Computed values

* Co4Fe3Pd (P-6m2): rSCAN magnetic moment 2.0 μB/atom
* PrAgAl3 (I4mm): r2SCAN meta-GGA magnetic moment 0.5 μB/atom
* Co3Al (P4/mmm): r2SCAN meta-GGA magnetic moment 1.2 μB/atom
* CoPt3Mn4 (C2/m): HSEsol (remark: not the ground state) magnetic moment 2.5 μB/atom